Task: estimate the DFT (r2SCAN) result for SrCaCu2O4 (space group I4/mmm).
Answer: calculated band gap E$_{g}$ 0.16 eV

Q: What does r²SCAN+U give for Ac1 O9 Pu2 Rb3 (space group C2)?
A: The largest sphere-integrated spin magnetic moment is 2.04 Bohr magnetons, the mean spin splitting ⟨ΔE$_{s}$⟩ of the filled bands (topmost 1 eV) is 0.032 eV, the average spin splitting within 1 eV above the conduction band minimum is 0.025 eV and the total energy of the lowest non-AM ordering minus that of the lowest AM ordering is 1.7 meV per magnetic atom.

Q: What does DFT (r2SCAN) give for Au1 In2 La1 (space group I4/mmm)?
A: The bulk modulus is 63 GPa.

Task: estimate the r²SCAN + SOC result for Br6 Ge2 Mg1 (space group C2/m).
Answer: valence-band spin splitting 0.00 meV, spin-splitting coefficient α$_{VB}$ 0.00 eV Å, CB spin splitting 0.00 meV and spin-splitting coefficient α$_{CB}$ 0.00 eV Å